Ge3TeSe2 in Cmc21, No. 36 by HSE06+D3 -> net spin moment 0.00 μ_B/atom
arsenopyrite-type FeAsSe by r2SCAN+rVV10 -> net spin moment 0.00 μ_B/atom
PrHgSn2 in P4/mmm, No. 123 by r2SCAN+rVV10 (remark: 4f moments left out) -> net spin moment 0.00 μ_B/atom
NbCoSi in Pnma by r2SCAN meta-GGA -> net spin moment 0.00 μ_B/atom
HfZr3O in R-3, No. 148 by r2SCAN meta-GGA -> net spin moment 0.00 μ_B/atom
κ-Hf9Mo4S by r2SCAN meta-GGA -> net spin moment 0.00 μ_B/atom
Cu5Si2 in C2/m, No. 12 by r2SCAN meta-GGA -> net spin moment 0.00 μ_B/atom
Li2NiO3 in C2/m, No. 12 by r2SCAN+U+rVV10 -> net spin moment 0.00 μ_B/atom
TiV2O7 in Pa-3, No. 205 by r2SCAN meta-GGA -> net spin moment 0.00 μ_B/atom
Ag16CdGa8Al7Te32 in I-4, No. 82 by r2SCAN+rVV10 -> net spin moment 0.00 μ_B/atom
Ca3YNi8 in R3m, No. 160 by DFT-LDA -> net spin moment 0.00 μ_B/atom
ScRe2O6 in P21/c, No. 14 by r2SCAN meta-GGA -> net spin moment 0.00 μ_B/atom